Computed values

* TiSi4C5 (R3m): GFN1-xTB (tight binding) computed minimum direct band gap 0.886 eV
* lead silicide (Pb3Si) (P-4m2, #115): LDA (remark: without LO-TO splitting) highest-frequency Γ mode without LO–TO splitting 289 cm-1
* Na2Te3 (Cmce): PBE+D3(BJ) computed bandgap energy 0.38 eV
* Re3 S6 Se2 Sn1 (Pm, #6): optB88-vdW volume 20.3 Å³ per atom
* iron palladium boride (FePdB2) (Amm2, #38): PET-OMat-S (machine-learned potential) wavenumber of the lowest-lying optical phonon at the Brillouin zone centre (negative if imaginary) 154.7 cm-1
* B2 N1 P1 (R3m, #160), +1.5% (0001) biaxial strain, out-of-plane dimension fixed: GW (G0W0@PBE) computed minimum direct band gap 2.292 eV
* Ru-Ir-Ni compound Ru2IrNi (Pmm2, #25), under uniaxial strain of +0.5% in the [100] direction: PET-OMat-S (machine-learned potential) energy difference ΔE with respect to the unstrained lattice 0.362 meV atom⁻¹, uniaxial tensile stress (negative in compression) 1.729 GPa
* ZnO (P42/mnm): LDA wavenumber of the lowest-lying optical phonon at the Brillouin zone centre (negative if imaginary) 47.88 cm-1